compound	symmetry	case	method	remark	result
W	#229	kink in the [1-11]-oriented step on the (110) surface, unreconstructed, from the vicinal (13 11 -4) and (11 7 -2) surfaces with kinks 9.1 and 7.3 Å apart and terraces 9.3 and 8.7 Å wide, mean of its two sorts of kink	RPBE on rescaled PBEsol geometries	the same calculation in r2SCAN+rVV10 missed its lab check	formation energy per kink 412 meV; mean thermal kink spacing x0 (independent-kink estimate, 25 °C) 1.3e+06 nm; mean thermal kink spacing x0 (independent-kink estimate, 200 °C) 3400 nm; mean thermal kink spacing x0 (independent-kink estimate, 400 °C) 170 nm
SiC	#216	S_C at the Si core of the 30° Shockley partial dislocation, Burgers vector 1/6⟨112⟩, line along ⟨110⟩, glide plane (111), core structure: glide set, with its core atoms paired along the line, one defect per 12.3 Å of line	DFT-r2SCAN	-	nearest-neighbor distance of S in bulk, q = +2 2.18 Å; Löwdin charge of S in the bulk, charge state +2 0.02 e
AlN(10-10) with every surface Al capped by one OH and every surface N by one H	-	reaction O-H* + AlMe3 → O-AlMe2* + CH4 (first ligand exchange), 0.93 nm² cell	HSE06-D3(BJ)//r2SCAN+rVV10	not checked against measurements	reactant adsorption energy (negative if bound) -1.50 eV; E_rxn (non-interacting reactants to non-interacting products) -2.89 eV; net energy change for adsorption plus surface reaction, starting from separated reactants and excluding product desorption -3.04 eV; desorption energy of the gas-phase product 0.15 eV
adsorbate-free Al (111) facet	-	F atom (in F5W; bonded to W; F-W 1.90 Å) of the adsorbed product of the step WF6 → WF5* + F*, coverage 0.91 per nm²	r2SCAN ΔSCF on r2SCAN+rVV10 geometries	its lab check passed, but had no case like this; the product may have lower forms	EB(F 1s) (EF = 0, calibrated to one experimental line) 683.10 eV
aqueous cleavage of the Ge-Ge bond of GeH3-GeH3 (a cluster model of germanium) by F⁻ with NH4⁺	-	3 further explicit waters, etchant at 1 mol/L, its parts already together, direct path with no adduct	PBE0-D3(BJ)/SMD//B3LYP-D4	this method missed its lab check; no saddle was found, so a constrained structure stands in for it	free energy of activation for step 1 (Ge-Ge bond rupture with Ge-F bond formation) relative to the separate reactants at 25 °C 143.0 kJ/mol; G_rel(TS2) at 25 °C (Ge–O bond making, isolated reactants = 0) 142.2 kJ/mol
the aqueous cleavage of the Si-N bond of SiF3-NHSiH3 (a cluster model of silicon nitride) by H3PO4	-	4 further explicit waters, etchant at 1 mol/L, associative path	ωB97M-V/SMD//B3LYP-D4	this method missed its lab check; the change with temperature is unreliable; another path, with a much lower barrier, may be taken instead; ωB97M-V's Si-N barriers are far below those from measured etch rates	Gibbs energy of activation at 80 °C taken as the largest increase from the reactants or any preceding minimum 47.1 kJ/mol; log10(k_Eyring/s⁻¹) per bond at 80 °C with 1 mol/L etchant 5.9; Gibbs energy of activation at 160 °C taken as the largest increase from the reactants or any preceding minimum 48.4 kJ/mol; log10(k_Eyring/s⁻¹) per bond at 160 °C with 1 mol/L etchant 7.1
hydroxylated β-Ga2O3(010) with a terminal-OH coverage of 5.8 per nm² and a bridging-OH coverage of 5.8 per nm²	-	reaction O-GaMe2* + H2O2 → O-GaMe(OMe)* + H2O (oxidant's insertion; following O-H* + GaMe3 → O-GaMe2* + CH4; the grafted Ga is bonded to one O and one OH of the surface), 1.37 nm² cell	transition-state theory on rev-vdW-DF2//r2SCAN+rVV10	not checked against measurements	log10 of the surface reaction rate constant in s⁻¹, starting from the adsorbed state, at 300 °C 5.8; log10 of the surface reaction rate constant in s⁻¹, starting from the adsorbed state, at 400 °C 6.9
amorphous Ga-Zn oxide (Ga:Zn = 5:1)	-	O atom (bonded to 2 Ga and 1 Zn at 1.82 to 1.99 Å), defect-free, quenched sample 6	DFT-r2SCAN	such values missed their lab check; a learned potential made the glass	¹⁷O quadrupole coupling constant (C_Q) 6.24 MHz; ηQ 0.09
low quartz (SiO2)	-	Zr_Si-S_O complex, net spin 1 μB at charge +3 and 0 μB at charge +2, in a metastable form at charge +2	HISS	it has rearranged away from the named sites; an unsure charge correction; one vibration describes it poorly; such values missed their lab check	Huang–Rhys factor S for relaxation in charge state +3 from the geometry of charge state +2 74; effective phonon energy ħΩ in charge state +3, along the +3/+2 configuration coordinate 23 meV; Huang–Rhys factor S for relaxation in charge state +2 from the geometry of charge state +3 50; effective phonon energy ħΩ in charge state +2, along the +3/+2 configuration coordinate 25 meV; luminescence band width at 0 K for capture of an electron by the defect with charge +3 0.50 eV
Si(100)-(2×1), with one Cl on each dimer atom	-	surface Si atom (bonded to Cl and 2 Si, and to C of the adsorbate; 1.8 Å below the adsorbate-free surface's top heavy atom) beside reacted HCHO (inserted into a surface Si-Si bond), coverage 0.85 per nm²	r2SCAN+rVV10	other products may be lower	Si–Cl bond length 2.05 Å; shortest Si-Si bond distance 2.33 Å; largest bonded Si–Si distance 2.37 Å; surface–adsorbate Si–C bond length 1.88 Å
hydroxylated α-Al2O3(0001) slab carrying 15.3 bridging OH groups per square nanometer of surface	-	C atom (in C7H11NZr; bonded to H, 2 C and Zr; one of 5 alike) of the adsorbed product of the step O-H* + O-Zr(C5H5)(NMe2)2* → (O)2Zr(C5H5)(NMe2)* + HNMe2 (earlier: ZrCp(NMe2)3 binds at O-H and loses NMe2 as HNMe2), coverage 0.73 per nm²	r2SCAN+rVV10	the product may have lower forms	C–H bond length 1.08 Å; C–C bond length 1.41 Å; C–Zr bond length 2.76 Å; height h above the top non-H atom of the adsorbate-free slab 2.7 Å
short-circuited capacitor of monoclinic P21/c ZrO2 (001) between O-terminated IrO2(100) electrodes	-	8 cation planes thick, clamped to the polar phase's lattice, twofold axis a along the polar phase's long axis, rutile IrO2 strained to fit the film, single domain	PBEsol with a finer k-mesh on r2SCAN+rVV10 geometries	not checked against measurements; an electrode reconstructed; an electrode reconstructed in the reference capacitor; an interface reacted in the reference capacitor; the film didn't stay polar in the reference capacitor	energy relative to the same capacitor with a film that started polar 29 meV per formula unit
amorphous In-Zn-O with In:Zn = 5:1	-	O atom (bonded to 4 In; 3.11 Å from the defect) at interstitial H (charge -1; as a hydroxyl; nearest metals In at 2.5 Å, In at 2.5 Å, In at 2.6 Å, In at 2.9 Å and In at 2.9 Å)	LAK on r2SCAN geometries	such values missed their lab check; a learned potential made the glass; the structure isn't a minimum in HSE06; it may ionize in a larger cell; metals trap two of the electrons, and in HSE06 such forms are almost never as stable as charge +1; includes a lasting rearrangement of the glass	¹⁷O quadrupole coupling constant (C_Q) 2.24 MHz
amorphous In-Ga-O with In:Ga = 1:2	-	O atom (bonded to 1 In and 2 Ga; 3.17 Å from the defect) at interstitial H (charge +1; as a hydroxyl; nearest metals Ga at 2.4 Å, Ga at 2.5 Å, In at 3.0 Å, Ga at 3.2 Å and Ga at 3.3 Å)	DFT-r2SCAN	not checked against measurements; a learned potential made the glass; includes a lasting rearrangement of the glass; without the cell's charged background, about 0.2 eV higher per unit of positive charge; with the core hole its sign may differ	O 1s BE shift (initial state only) vs. mean O BE of the defect-free film 0.10 eV; initial-state oxygen 1s core-electron binding energy minus that of the same atom without the defect 0.07 eV
InSb (110) surface, otherwise clean	-	reaction C2H5* + H* → C2H6(g) (recombinative desorption) at two bonded surface atoms (In-C2H5 and Sb-H), 1.80 nm² cell	r2SCAN+rVV10	-	Bader charge on the reacting Sb atom in the transition state -0.32 e; Bader charge on the reacting In atom in the transition state 0.68 e; Bader charge on the reacting H atom in the transition state -0.10 e; Bader charge on the reacting C atom in the transition state -0.30 e
Ta(NH2)Br5* → TaBr5* + NH2* on the N-terminated ε-TaN(10-11) surface	-	-	r2SCAN+rVV10//rev-vdW-DF2	the same calculation in rev-vdW-DF2 missed its lab check; the path may rise further; only an estimate, as no saddle converged; a reactant or product has no intact minimum; further bonds break past the saddle	forward activation barrier from the adsorbed reactant 0.59 eV
gas-phase dissociation of the Y(OAc)3⁺ cation to Y(OAc)2 plus a rearranged OAc⁺	-	-	ωB97M-V//ωB97X-D3(BJ)	not checked against measurements	dissociation energy at 0 K 4.05 eV
monoclinic ZrO2	P21/c	Sc on Zr's site, charge +1, spin 1, about C1 symmetry, nucleus: O with 3 Zr at 2.06 to 2.14 Å, 2.73 Å from the atom with the most spin	DD-PBE0 on HSE06 geometries	a lower, rearranged state exists	isotropic ¹⁷O hyperfine constant A_iso -2.16 MHz; A_dip(¹⁷O) (A∥ = A_iso + 2A_dip) -3.65 MHz; ¹⁷O CQ 0.78 MHz; Voronoi spin population of the atom 0.040 electrons
amorphous In-Ga-Zn oxide (In:Ga:Zn = 10:1:1)	-	O atom (bonded to 4 In; 1.64 Å from the defect) at an O vacancy (charge +2; the missing O was bonded to 4 In; nearest metals In at 2.0 Å, In at 2.2 Å, In at 2.3 Å, In at 2.3 Å and Ga at 3.4 Å)	DFT-r2SCAN	such values missed their lab check; a learned potential made the glass	¹⁷O quadrupole coupling constant (C_Q) -2.64 MHz; ηQ 0.30
Cl2 on the hydroxylated (001) facet of monoclinic-phase HfO2 bearing 7.6 bridging OH nm⁻²	-	coverage 0.95 per nm², intact	r2SCAN+rVV10	not checked against measurements	electronic adsorption energy ΔE_ads, exothermic negative -0.62 eV
freestanding rutile-type GeO2 (P42/mnm) nanosheet with (110) faces and a thickness of 4 cation layers	-	2×1 cell, with 1 × (3 O replaced by 2 N) on each face per 36 Å² cell	r2SCAN+rVV10	not checked against measurements	effective coordination number (ECoN) of cation layer 1, counted from the surface (average of the two surfaces) 4.8; effective coordination number (ECoN) of cation layer 2, counted from the surface (average of the two surfaces) 6.0
amorphous sp²-bonded BN	-	reaction B-N + H2S → B-SH + H-N of one molecule with one B-N bond, at one 1.41 Å bond picked for a low transition state, with the attacked B bonded to 3 N, and the leaving N to 3 B at angles of 112° and 123° to the bond	r2SCAN+rVV10	this method missed its lab check on reaction energies; the glass is a bond-switching model; other bonds change too; the attacked bond doesn't fully break	reaction Gibbs energy at 25 °C and 1 bar partial pressure of each gas 0.83 eV; reaction Gibbs energy at 400 °C and 1 bar partial pressure of each gas 1.52 eV; reaction Gibbs energy at 900 °C and 1 bar partial pressure of each gas 2.40 eV
aqueous species Fe(C2H3N3)2(OH)(H2O)3²⁺	-	octahedral, sextet, ligand bound by 2 ring N, protonated at ring N ×2; ligand, in any protonation state: 1,2,4-triazole	ωB97M-V/SMD//B3LYP-D4 with no outer waters	-	HOMO eigenvalue -10.736 eV; LUMO level (possibly a diffuse orbital) -1.469 eV; implicit solvation energy -793.4 kJ/mol; dipole moment about the center of mass 7.56 D
freestanding ZrO2 membrane with (111) faces and 6 cation layers, derived from the polar oIII polymorph (Pca2_1)	-	polar axis c, with 1 × (OH⁻ added on the positive face and H⁺ added on the negative face), doped with 1 La for Zr and 1 interstitial H per 46 Å² cell, dopants in the middle layers	r2SCAN+rVV10	not checked against measurements	energy of solution of hexagonal La2O3 with uptake of H2O and formation of monoclinic ZrO2 0.318 eV per La
a-ZrO2 between platinum (111) contacts	-	O atom (bonded to 1 Pt at 2.05 Å and 2 Zr at 2.07 to 2.14 Å; 2.1 Å into the amorphous ZrO2 from the electrode's outer plane) in a stack	r2SCAN ΔSCF	atoms' shifts narrowly missed their lab check; one small model of the interface; the shift's zero is unsure by a few tenths of an eV	O 1s CLS vs. mean BE in a-ZrO2 at 3–5.5 Å from the metal 0.04 eV
RhH(CO)4 + SiHCl → Rh(SiH2Cl)(CO)4 (insertion, gas phase)	-	-	ωB97X-D3(BJ)	-	entropy of the singlet transition state relative to the separated reactants at 298 K and 1 bar -160.0 J/(mol K); zero-point energy correction to the activation enthalpy from separated reactants (singlet pathway) 1.6 kJ/mol
GaAs	-	Ir_Ga center, charge 0, spin 1, about Cs symmetry, nucleus: Ga with 4 As at 2.45 to 2.47 Å, 4.04 Å from the atom with the most spin, mean of 3 alike	r2SCAN on HSE06 geometries	the ground state is unsure; the isotropic part lacks core polarization; in a test radical the isotropic part was over 25% off the all-electron value	⁶⁹Ga isotropic hyperfine coupling 82.2 MHz; anisotropic part (A∥ − a_iso)/2 of the ⁶⁹Ga hyperfine interaction 3.54 MHz
TiSi2	#70	freestanding (111) thin film (t = 1.24 nm), with a the shortest axis and c the longest, 20 atomic layers, both faces Si-terminated and cut 0.28 Å above the next Si layer, with 4.4 O atoms/nm² adsorbed in an ordered layer on the top face	DFT-r2SCAN	this method missed its lab check on elements' work functions; partly reconstructed from the ideal cut	work function Φ averaged over both faces 5.09 eV
Cl-covered Ta(110) at a coverage of 3.3 Cl atoms/nm², starting from the clean surface	-	removal of one surface atom as Ta(g), 0.92 nm² cell	r2SCAN+rVV10	not checked against measurements; an upper bound	E_rem, lowest value among the sites found, any ligands sourced from the surface 10.09 eV
CoSi2	#225	La diffusion via vacancies, on Si's site, paired with a vacancy of Si	optB86b-vdW on r2SCAN geometries	not checked against measurements; a structure wasn't relaxed in its final electronic state; the host rearranges differently round the pair and the lone vacancy	binding energy of the solute–vacancy pair (positive values mean binding) 3.85 eV
carbon on the oxygen site with added hydrogen near the interface of a-Al2O3 on a-InGa3Zn2O8	-	1.0 Å into the amorphous InGa3Zn2O8 from interface 1	DFT-r2SCAN	one site in one model; a metastable level in HSE06; the glass itself may hold the carrier; includes a wider rearrangement of the stack; the same calculation in HSE06 missed its lab check	E(0/-1) − EV, with EV of amorphous InGa3Zn2O8 1.37 eV
sublimation Cu4(C6H14PSe2)4(s) → Cu4(C6H14PSe2)4(g) (C6H14PSe2 has SMILES CC(C)P(=[Se])([Se-])C(C)C)	-	molecular crystal, space group P21/c, 4 formula units per primitive cell	r2SCAN+rVV10//rev-vdW-DF2	the same calculation in rev-vdW-DF2 missed its lab check on differences between like compounds	electronic energy change on sublimation (no vibrational terms) 230.5 kJ/mol; ΔH_subl at 298 K (est., static energy less 2RT) 225.6 kJ/mol